First-principles data

formula	case	method	remark	result
WO adsorbate on a tetragonal WSi₂(112) slab with Si termination and a pre-existing O adlayer of 12.1 atoms nm⁻²	slab cell with a surface area of 1.24 nm²	rev-vdW-DF2	this method missed its lab check on clean surfaces; the surface itself rearranges; the layer rearranges into a higher form than its reference, and a lower one may exist; may include a further rebuilding of the surface	formation energy relative to W(s), H₂O(g) and H₂(g) 1.79 eV; change in adsorption energy relative to the clean surface (positive = weaker binding) 2.20 eV
interstitial H near the interface of HfO2 on GaN(0001)	4.6 Å into the amorphous HfO2 from interface 2, the N face, (000-1), of GaN against HfO2, bonded to 1 O at charge +1, bonded to 3 Hf at charge -1, Fermi level at the VBM of GaN, against H2 molecules	HISS	one site in one model; not checked against measurements	defect formation energy in charge state +1 -2.89 eV; defect formation energy in charge state -1 3.36 eV